Simulation summary

MgSc2S4 in P2/m; r2SCAN+rVV10; pressure coefficient of the mean refractive index 12.89 10⁻³ per GPa; maximum stress-optic coefficient 6.49 per TPa; largest longitudinal-mode acousto-optic figure of merit 9.58 10⁻¹⁵ s³/kg; highest value of the Brillouin figure n⁷p²/(ρv) 898 10⁻⁹ m² s/kg